Simulation summary

r²SCAN with HSE06 band edges predicts that a W_Sb center in BiSnSbO6 in P312, #149 (under the most favorable growth conditions for the defect) (remark: further charges may be stable) has a formation energy with Fermi level at valence band top (charge +1) of -1.24 eV and a formation energy with Fermi level at valence band top (charge -1) of 4.78 eV.

r²SCAN with HSE06 band edges gives a Cr_Ga center in RbGaCr2O8 in C2/m, #12 (Δμ from equilibrium with the host's decomposition products) (remark: further charges may be stable) a formation energy with Fermi level at valence band top (charge 0) of 0.03 eV.

r²SCAN with HSE06 band edges gives a Zr_i center in orthorhombic-I ZrO2 (under the most favorable growth conditions for the defect) (remark: further charges may be stable) a formation energy with Fermi level at valence band top (charge +2) of -2.31 eV.

r²SCAN with HSE06 band edges gives a Mn_Ta center in orthorhombic CaBi2Ta2O9 (under the most favorable growth conditions for the defect) (remark: further charges may be stable) a formation energy with Fermi level at valence band top (charge +1) of 0.98 eV.

r²SCAN with HSE06 band edges predicts that F on O's site in CuNb13O33 in C2/m (site 4i at 0.2 0 0.53, in the growth that favours it most) (remark: further charges may be stable; By its imaginary polar vibration the perfect crystal would distort at 0 K, and these numbers are for the undistorted form) has a formation energy with Fermi level at valence band top (charge +1) of -1.13 eV and a formation energy with Fermi level at valence band top (charge 0) of 0.84 eV.

r²SCAN with HSE06 band edges gives a C_O center in Zn2AlO2N in Cmc2_1, #36 (Δμ from equilibrium with the host's decomposition products) (remark: further charges may be stable) a formation energy with Fermi level at valence band top (charge +4) of -0.45 eV and a formation energy with Fermi level at valence band top (charge +3) of 0.73 eV.

r²SCAN with HSE06 band edges predicts that a N_O center in Al17O21N3 in P1, #1 (Wyck. 1a, frac. coords. 0.15 0.9 0.17, most defect-favoring growth limit) (remark: further charges may be stable) has a formation energy with Fermi level at valence band top (charge 0) of 2.14 eV.

r²SCAN with HSE06 band edges predicts that C on Dy's site in Dy2O3 in Ia-3 (site 24d at 0.28 0 0.25, in the growth that favours it most) (remark: further charges may be stable) has a formation energy with Fermi level at valence band top (charge +1) of 0.58 eV.

r²SCAN with HSE06 band edges predicts that Y-site Mn in Ba2Y2O5 (barium yttrium oxide) in C2/m (in the growth regime where the defect forms most readily) (remark: further charges may be stable) has a formation energy with Fermi level at valence band top (charge +2) of -1.13 eV, a formation energy with Fermi level at valence band top (charge +1) of 0.03 eV and a formation energy with Fermi level at valence band top (charge 0) of 1.89 eV.

r²SCAN with HSE06 band edges predicts that a N_O center in ThOSe in P4/nmm, #129 (under the most favorable growth conditions for the defect) has a formation energy with Fermi level at valence band top (charge 0) of 0.97 eV and a formation energy with Fermi level at valence band top (charge -1) of 0.98 eV.

r²SCAN with HSE06 band edges predicts that interstitial Zn in Zn4B6O13 in I-43m (in the growth that favours it most) (remark: further charges may be stable) has a formation energy with Fermi level at valence band top (charge +1) of -0.29 eV.

r²SCAN+rVV10 with HSE06 band edges gives a Gd_Ca center in Ca3In2As4 in Pnnm, #58 (Wyck. 2a, frac. coords. 0 0 0, most defect-favoring growth limit) a formation energy with Fermi level at valence band top (charge +1) of 0.16 eV and a formation energy with Fermi level at valence band top (charge 0) of 1.03 eV.

r²SCAN with HSE06 band edges predicts that a Sn_i center in thoreaulite (SnTa2O6) (under the most favorable growth conditions for the defect) (remark: further charges may be stable) has a formation energy with Fermi level at valence band top (charge +2) of -0.62 eV.

r²SCAN with HSE06 band edges gives an Al_Nb center in Sr4AlNbO8 in P2_1/c, #14 (under the most favorable growth conditions for the defect) (remark: further charges may be stable) a formation energy with Fermi level at valence band top (charge 0) of 1.71 eV, a formation energy with Fermi level at valence band top (charge -1) of 3.33 eV and a formation energy with Fermi level at valence band top (charge -2) of 4.84 eV.

r²SCAN with HSE06 band edges gives a Ge_i center in Ca2Ge7O16 in P-4b2, #117 (under the most favorable growth conditions for the defect) (remark: further charges may be stable) a formation energy with Fermi level at valence band top (charge +1) of -0.56 eV.

r²SCAN with HSE06 band edges predicts that an O_F center in BaSr3F8 in Pm-3m, #221 (under the most favorable growth conditions for the defect) has a formation energy with Fermi level at valence band top (charge +3) of -0.33 eV and a formation energy with Fermi level at valence band top (charge +1) of -0.45 eV.